Computed values

Crystal	Functional	Shortest C-Rh distance (adsorbate C, surface Rh) [Å]	Shortest H-Rh distance (adsorbate H, surface Rh) [Å]	Maximum C-C bond length within the adsorbate [Å]	Longest intra-adsorbate C-H bond length [Å]
CH₂CHCHC on the (100) surface of rhodium	rev-vdW-DF2	2.05	2.00	1.48	1.14